First-principles data

HSE06+D3(BJ) gives a V_O–F pair near the amorphous SiO2/1L MoS2 heterointerface (a-SiO2 side of interface 1, d = 1.8 Å) (remark: one site in one model; includes a wider rearrangement of the stack; not checked against measurements) an energy required to remove the F atom to a free neutral atom at fixed defect charge +1 of 6.88 eV, an energy required to remove the F atom to a free neutral atom at fixed defect charge 0 of 4.81 eV, a binding energy (positive if bound) relative to a free F atom, Fermi level at the VBM of monolayer MoS2 of 5.46 eV, a binding energy (positive if bound) relative to a free F atom, Fermi level at mid-gap of monolayer MoS2 of 5.44 eV and a binding energy relative to a free F atom, positive if bound, Fermi level at the conduction-band bottom of 1L MoS2 of 4.81 eV.
harmonic transition-state theory on RPBE//rev-vdW-DF2 gives the reaction SiH4* → SiH3* + H* on Si-terminated PtSi(011) (axes b < a < c) precovered with 3.8 CH3 per nm² (periodic surface cell of 1.58 square nanometres) a log10 k_b (s⁻¹ per site, unit coverages) at 300 °C of -3.9 and a log10 γ (reaction probability per gas-phase collision with the surface, no blocking by the layer, 300 °C) of -10.3.
r2SCAN predicts that an extra Cl atom in amorphous W2N (in one cell, at the highest saddle of the easiest endless path, with nearby atoms W 2.38, W 2.39, W 2.46, N 2.54, N 2.58, N 2.63, W 2.84, W 2.89, W 2.97 Å away, without zero-point energy) (remark: not checked against measurements; a cell of the glass isn't fully settled; the settled glass's own saddles weren't calculated, which makes the barrier unsure; an unconverged hop may be higher; for H in metallic glasses such barriers are mostly above the measured ones; a learned potential made the glass) has an E_a,perm (per atom, vs. Cl2 gas) of 3.90 eV.
harmonic transition-state theory on rev-vdW-DF2 gives the reaction SiHCl3* → SiHCl2* + Cl* on Ni-terminated δ-Ni2Si(100) (axes b < a < c) precovered with 2.9 PF3 per nm² (1.05 nm² cell) (remark: this method missed its lab check on clean surfaces' barriers; the layer rearranges into a higher form than its reference, and a lower one may exist) a log10 k_b (s⁻¹ per site, unit coverages) at 300 °C of 2.6 and a log10 γ (reaction probability per gas-phase collision with the surface, no blocking by the layer, 300 °C) of 0.0.
r2SCAN+rVV10 predicts that a single Co adatom on V(110) (remark: this method missed its lab check on barriers; functionals disagree on its spin; the slab's magnetism may be an artefact) has an adatom migration barrier for hopping in the most favorable direction of 0.224 eV.
ωB97M-V/C-PCM//B3LYP-D4 predicts that the aqueous reaction NH2OH + H16O2Si10 (SMILES O[Si]1(O)[SiH]2[SiH2][SiH]3[SiH2][SiH]([SiH2]2)[SiH2][SiH]1[SiH2]3) → H19NO3Si10 (SMILES NO[Si](O)(O)[SiH]1[SiH2][SiH]2[SiH2][SiH2][SiH2][SiH]([SiH2]2)[SiH2]1) (undissociated species, c = 1 mol/L, pure H2O as implicit solvent only) (remark: checked against only a few measurements) has a Δ_rG(25 °C) of -64.5 kJ/mol.
PBEsol on HSE06 geometries gives the S_N-V_N associate in c-boron nitride (charge +1, spin 1/2, about Cs symmetry, nucleus: B with 4 N at 1.55 to 1.57 Å, 2.45 Å from the atom with the most spin, mean of 2 alike) (remark: a lower, rearranged state exists) an isotropic ¹¹B hyperfine coupling constant of 7.73 MHz, a ¹¹B anisotropic hyperfine constant b (A∥ = a + 2b) of 0.97 MHz, a ¹¹B quadrupolar coupling constant C_Q of 0.26 MHz and a net spin within the atom's Voronoi cell of 0.009 electrons.
LAK ΔSCF on r2SCAN geometries gives the nearest metal to an H on metal at an O vacancy holding one H (charge -1; with two electrons trapped on metals) in amorphous In2O3 (remark: not checked against measurements; a learned potential made the glass; most sites may ionize in a larger cell; some sites aren't minima in HSE06; some sites include a lasting rearrangement of the glass; most sites are probably less stable than at charge +1) a 1σ scatter in ΔE_B(In 3d) over 9 sites where the atom is In of 0.22 eV.
PBE0-D3(BJ)//ωB97X-D3(BJ) predicts that the gas-phase dissociative ionization e⁻ + Zr(tBu)(OMe)3 → Zr(OMe)3⁺ + tBu + 2 e⁻ (remark: not checked against measurements) has a thermodynamic threshold (T = 0 K) of 8.33 eV.
r2SCAN+rVV10 gives a surface Hf atom (bonded to 4 O and 2 F, and to F of the adsorbate; 0.8 Å below the adsorbate-free surface's top heavy atom) beside reacted NF3 (split into NO (with O from the slab, with no bond to the surface) and 3 × F (on Hf)) on (001) facet of monoclinic-phase HfO2, fluorinated to 7.6 bridging F per nm² (areal coverage of 0.95 per square nanometer) (remark: one of several forms of this termination; the surface is metastable, as it has a lower form; other products may be lower) a length of the shortest hafnium–oxygen bond of 1.94 Å, a d_max(Hf–O) of 2.52 Å, a length of the shortest hafnium–fluorine bond of 2.09 Å, a d_max(Hf–F) of 2.22 Å and an interatomic distance of the Hf-F bond (substrate to adsorbate) of 1.90 Å.
TASK gives In interstitial near the amorphous Al2O3/amorphous InGaZn4O7 interface (site in a-InGaZn4O7 at 0.7 Å from interface no. 2, coordinated by 5 O in the +3 state and by 5 O in the +1 state) (remark: one site in one model; the glass itself may hold the carrier; includes a wider rearrangement of the stack; the defect moves or rebonds away from this site; not converged with the cell's size; the same calculation in HSE06 missed its lab check) a (+3/+1) charge transition level above the a-InGaZn4O7 VBM of 2.15 eV.
PW6B95-D3(BJ)//ωB97X-D3(BJ) gives the metathesis reaction TaH(CH3)3Cl + SiH4 → TaH2(CH3)3 + SiH3Cl in the gas phase (remark: not checked against measurements; the saddle lies below the separated products) a ΔH‡ (298 K, singlet path, vs. separated reactants) of 76.7 kJ/mol.
r2SCAN on HSE06 geometries gives the Mg_Si-P_C associate in 4H-silicon carbide (4H polytype, charge +1, spin 1, on the quasi-cubic site of C and the quasi-cubic site of Si, about Cs symmetry, nucleus: Si with 4 C at 1.85 to 1.88 Å, 1.85 Å from the atom with the most spin, mean of 2 alike, the higher in isotropic coupling's size of 2 such) (remark: the isotropic part lacks core polarization) a ²⁹Si a_iso of 14.4 MHz and an anisotropic ²⁹Si hyperfine constant b (A∥ = a + 2b) of -0.47 MHz.
LC-ωPBE-D3(BJ)/SMD//B3LYP-D4 gives the aqueous cleavage of the Ge-O bond of GeF3-OSi(OH)3 (a cluster model of a silicate of Ge) by H2O2 (keeping its O-O bond) (3 further explicit waters, etchant at 1 mol/L, an alternative to the lowest path found, associative path) (remark: this method missed its lab check; rough, as a constrained structure stands in for a saddle) an activation free energy at 25 °C (largest rise from the reactants or any earlier minimum) of 47.6 kJ/mol.
HSE06 on r2SCAN geometries predicts that an O atom (bonded to 2 In and 2 Zn; 3.43 Å from the defect) at an O vacancy holding two H (charge 0; as two H on metals; the missing O was bonded to 2 In and 1 Zn; nearest metals Zn at 1.8 Å, In at 1.9 Å, In at 2.4 Å, In at 3.1 Å and Zn at 3.6 Å) in amorphous In-Zn oxide (In:Zn = 1:2) (remark: such values missed their lab check; a learned potential made the glass) has an oxygen-17 quadrupolar coupling C_Q of 1.66 MHz.
HSE06 predicts that the As_Si-Te_Si associate in diamond cubic silicon (total magnetization (μB): 1 for q = +2, 0 for q = +1) (remark: it has rearranged away from the named sites; the pair isn't bound at some charges; such values missed their lab check) has a lattice relaxation energy in charge state +2, starting from the relaxed structure of charge state +1 of 0.42 eV and a lattice relaxation energy in charge state +1, starting from the relaxed structure of charge state +2 of 0.31 eV.